Computed values

* RhScSi₂ (space group Pnma): r2SCAN colour CIELAB (L*) 77, colour CIELAB (a*) -3, colour CIELAB (b*) -1, colour CIELAB (C*) 3